Computed values

Formula, Symmetry, Case, Theory, Remark, γ_surf [J m-2]
Cu2SiTe3, Cc, "(010) slab, 6.2 Å thick layer", MACE-MPA-0 (machine-learned potential), -, 0.20
Zr5Ru4Cu, P4/mmm, "(110) surface, 6.8 Å film", HSE06, doubtful: it includes the strain energy of another functional's geometry, 2.22
Heusler ScPd2Sn, Fm-3m, "(110) surface, 6.9 Å film", PBEsol, -, 1.28
Hf5Ru6Sn, Immm, "(001) surface, 6.8 Å film", HSE06, doubtful: it includes the strain energy of another functional's geometry, 2.92
LaRuGe, P4/nmm, "(100) slab, 4.3 Å thick layer", PBEsol, -, 1.30
LaPdAuGe2, P4/nmm, "(100) slab, 6.6 Å thick layer", N12, doubtful: it includes the strain energy of another functional's geometry, 1.16
ScPtNiSn, F-43m, "(110) slab, 4.5 Å thick layer", r2SCAN, -, 1.16
barium thioaluminate, I422, "(100) slab, 15.3 Å thick layer", PBEsol+D3(BJ), doubtful: it includes the strain energy of another functional's geometry, 0.49
Nb2CuSi2, Immm, "(100) slab, 7.3 Å thick layer", r²SCAN+SOC, -, 2.50
LaHfSbO6, P312, "(11-20) slab, 10.8 Å thick layer", PBEsol, -, 1.27
Au3Cu, R-3m, "(11-20) slab, 7.1 Å thick layer", PBEsol, -, 1.33
Pt8Pd, I4/mmm, "(110) slab, 17.6 Å thick layer", r2SCAN, -, 2.06
TaNbW6, Imm2, "(010) slab, 11.2 Å thick layer", r²SCAN+SOC, doubtful: it includes the strain energy of another functional's geometry, 3.34
Pd5Ag2, C2/c, "(110) slab, 9.0 Å thick layer", HISS, doubtful: it includes the strain energy of another functional's geometry, 1.29
TaPd5Al4, P4/mmm, "(110) slab, 4.2 Å thick layer", optPBE-vdW, doubtful: it includes the strain energy of another functional's geometry, 1.46
Ti4Al3, P6_3/m, "(0001) slab, 11.2 Å thick layer", r2SCAN, -, 1.89
MgPt8, I4/mmm, "(110) surface, 17.6 Å film", r2SCAN, -, 1.99
Ba2Ca3Ag2, C2/m, "(110) slab, 8.4 Å thick layer", r2SCAN, -, 0.51
SiGeO4, Cmmm, "(010) slab, 6.1 Å thick layer", PBEsol, -, 0.91
BaPt2InSn, P2_1/m, "(010) slab, 9.3 Å thick layer", HSE06, doubtful: it includes the strain energy of another functional's geometry, 0.76
Hf2Al, I4/mcm, "(100) slab, 16.9 Å thick layer", PET-OMAD-S (machine-learned potential), -, 2.10
Au2Cu3In, P-62m, "(10-10) slab, 4.2 Å thick layer", r²SCAN+SOC, doubtful: it includes the strain energy of another functional's geometry, 1.18
Co2NiGa3, P-3m1, "(10-10) slab, 7.0 Å thick layer", HSE06, doubtful: it includes the strain energy of another functional's geometry, 1.61
Rh2Ga2Ge, P-3m1, "(10-10) slab, 14.3 Å thick layer", PBEsol, -, 1.64
Mg3La4Sc, P4/mmm, "(110) slab, 5.5 Å thick layer", PET-OMat-S (machine-learned potential), -, 0.68
ScAu, Pm-3m, "(110) surface, 14.2 Å film", PET-MAD-S 1.6 (machine-learned potential), -, 1.25
LaRhP, I4_1md, "(110) slab, 5.8 Å thick layer", r2SCAN, -, 1.18
WCr, Imma, "(001) surface, 12.8 Å film", PET-OMat-S (machine-learned potential), -, 3.13
SrTiIr, P4/nmm, "(100) slab, 6.4 Å thick layer", PET-OMAD-S (machine-learned potential), -, 1.17
CuPt-ordered Ga2PAs, R3m, "(11-20) surface, 5.9 Å film", PBEsol, -, 0.81
Ba2SeTe, R-3m, "(11-20) slab, 19.0 Å thick layer", PBEsol+D3, doubtful: it includes the strain energy of another functional's geometry, 0.74
Mo4BSi, P4/mcc, "(110) slab, 8.1 Å thick layer", PBEsol, -, 3.03